Calculated properties

Crystal, Space group, System, Method, Result
tetragonal Ti₂AuCu (110) surface, P4mm, t_film = 9.0 Å, PET-OMAD-S (machine-learned potential), surface energy σ 1.77 J/m²
hexagonal TaNbN₂, P6̄m2, "substitutional Hf impurity at the Ta site (HfTa), 1 in every 9 substituted", PBE, electronic DOS in a window of about ±0.4 eV centered on the Fermi energy 0.227 states/eV per atom